Calculated properties

crystal; symmetry; case; method; remark; result
BaSrNiSbO6; F-43m; +2% biaxial strain in the (001) plane, other dimensions held; BLYP; doubtful: the average over energy may be far from the value at the Fermi level itself, and can even change the other way; N(E) within ~0.2 eV of EF 0.248 states/eV per atom
AgCuIn4Ni6; #139; -; LDA (VWN); -; calculated band gap 0.0 eV
AuZn3; Pmm2; -; DFT (r2SCAN); -; "N(E) within ~0.2 eV of EF 0.214 states/eV per atom; average band velocity magnitude at EF 12.58 10⁵ m/s"
spinel MgO4Ti2; -; uniaxial strain ε = -2.4% along [111]; BEEF-vdW; -; calculated band gap 0.0 eV
CsO3RbSn2; #166; -; DD-PBE0; -; "calculated smallest direct gap 2.217 eV; median energy of optical transitions 6.324 eV"
C4H8N3O4P; #1; P = 1.5 GPa; rVV10; doubtful; effective mass of electrons 2.64 m0
ordered H3In0.5Ga0.5NF3; #8; biaxially strained by +2% in the (001) plane, cell otherwise fixed; DFT-LDA; -; calculated smallest direct gap 4.622 eV
FeNi3Pt4; #139; -; SevenNet-l3i5 (machine-learned potential); -; "Voigt–Reuss–Hill shear modulus 86.36 GPa; polycrystalline Young's modulus (Hill) 232.2 GPa; stiffness matrix element C11 380.0 GPa; stiffness matrix element C12 165.7 GPa; stiffness matrix element C13 209.9 GPa; stiffness matrix element C33 306.5 GPa"
Nb3Ru; Cmcm; +1% biaxial strain in the (001) plane; OFR2; -; N(E) within ~0.2 eV of EF 0.605 states/eV per atom
C5Si3TaTi; #8; uniaxial strain ε = +1% along [001]; DFT (r2SCAN); -; "N(E) within ~0.2 eV of EF 0.158 states/eV per atom; strain energy 1.272 meV per atom; uniaxial stress (+ tensile, − compressive) 3.644 GPa"
Bi2GeSb2Se7; #156; -; PBE0@PBE; -; calculated smallest direct gap 1.012 eV
Cr3MoNb2; #166; -; hybrid DFT (HSE06); -; calculated band gap 0.0 eV